Simulation summary

At the RPBE//r2SCAN+rVV10 level, the etch step (*O)3Si(SH) + HCl(g) → (*O)2SiCl(SH) + *OH (HCl breaking the Si-O back bond) on OH-terminated SiO2(101) (α-cristobalite, single silanols, 4.9 OH nm⁻²) (in-plane cell area of 1.63 nm²) (remark: r2SCAN+rVV10 missed its lab check on barriers) shows an activation energy from the adsorbed state of 1.85 eV, an E(TS) − E(separated reactants) of 1.72 eV and a reverse activation energy of 0.39 eV.

According to HSE06-D3(BJ)//r2SCAN+rVV10 with a ωB97M-V cluster correction, the reaction P(SiH3)3(g) → P(SiH3)2* + SiH3* (dissociative adsorption) at the two atoms of one dimer (bare Si and bare Si) on otherwise H-passivated Si(001)-2×1 surface (surface supercell of 2.36 nm²) (remark: r2SCAN+rVV10 missed its lab check on barriers) has an activation energy from the adsorbed state of 0.47 eV, an apparent activation energy (TS relative to the separated reactants) of -1.14 eV and a reverse activation energy of 1.73 eV.